First-principles data

HSE predicts that the (100) HfRhPtIn surface [I$\bar{4}$m2] (8.4 Å film) has an average DOS within approximately ±0.2 eV of the Fermi level of 0.467 states/eV per atom.